Calculated properties

PET-OMat-S (machine-learned potential) gives orthorhombic WMoO₆ (Pmma) (remark: without LO-TO splitting) a highest optical phonon frequency at Γ of 994 cm^-1.